formula & case & theory & remark & result \\
\hline
Al(CH$_{3}$)* → Al* + CH$_{3}$* on Ru(0001) & - & rev-vdW-DF2 & this method puts whole depositions too far uphill & reaction energy (each species adsorbed separately) 0.19 eV \\
CCH(O)CHCH$_{2}$CHCH ring adsorbed on Ir(211) & - & RPBE//rev-vdW-DF2 & the same calculation in rev-vdW-DF2 missed its lab check & formation energy (against H2O(g), CH4(g) and H2(g)) 8.36 eV \\
Cu2O(100) with 5.6 bridging OH per nm² (a model of copper's native oxide) & reaction O-H* + Ru(C6H6)(chd) → O-Ru(chd)(C6H6·H)* (Ru(C6H6)(chd) = (benzene)(1,3-cyclohexadiene)ruthenium), 1.43 nm² cell & r2SCAN+rVV10 & - & length of the new H-C bond in the product 1.09 Å; length of the new Ru-O bond in the product 2.15 Å \\
isolated neutral Cl–Kr atom pair & lowest state found, E(AB) − E(A) − E(B) & scalar-relativistic ωB97M-V & not checked against measurements & interaction energy (1.8 Å apart) 6.420 eV; interaction energy (2 Å apart) 3.001 eV; interaction energy (2.2 Å apart) 1.319 eV; interaction energy (2.4 Å apart) 0.533 eV; interaction energy (2.6 Å apart) 0.184 eV; interaction energy (2.8 Å apart) 0.038 eV \\
polar orthorhombic (Pca21) ZrO2 with Sr on 3.12% of the cation sites and compensating vacancies on 1.56% of the O sites & (111) film at +3% biaxial strain, one quasi-random Zr31SrO63 cell, lowest unconstrained path found for polarization reversal in 32 formula units & DFT (PBEsol) & not checked against measurements & switching barrier 10.5 meV per formula unit \\
reduced-density amorphous InGaZnO$_{4}$ (ρ = 5.53 g cm⁻³) & Ga atom (bonded to 4 O; 2.91 Å from the defect) at an O vacancy (charge +2; the missing O was bonded to 2 In and 1 Ga; nearest metals In at 2.4 Å, In at 2.5 Å, Ga at 2.9 Å, Ga at 3.0 Å and Zn at 3.1 Å) & LAK on r2SCAN geometries & such values missed their lab check; a learned potential made the glass & quadrupole coupling C_Q of ⁷¹Ga 14.0 MHz \\
adatom of titanium on the D022-ordered Al$_{3}$Ti(001) surface terminated by aluminum & most stable termination, unreconstructed & DFT (r2SCAN) & this method missed its lab check on pure metals' adatoms; its lowest form is Ti on Al's site plus Al adatom; uses lower magnetic states in which it wasn't relaxed & migration barrier 1.58 eV; activation energy of diffusion, formation plus migration (stoichiometric crystal at 300 °C) 3.35 eV; migration barrier counted from the lowest metastable state on its path 0.81 eV \\
amorphous HfO$_{2}$ with 6.7 OH per 100 Å² of surface & reaction ZrCp(NMe2)3 → Zr(C5H5)(NMe2)2* + NMe2* (ZrCp(NMe2)3 = (cyclopentadienyl)tris(dimethylamido)zirconium), 1.19 nm² surface unit cell & r2SCAN+rVV10 & one patch of a glass that a learned potential made; the saddle may be that of another motion & Zr-O distance at the transition state (a bond that the reaction forms) 2.26 Å; N-Hf distance at the transition state (a bond that the reaction forms) 2.13 Å; Zr-N distance at the transition state (a bond that the reaction breaks) 4.05 Å; lower bound on the transition state's imaginary frequency 98 cm-1 \\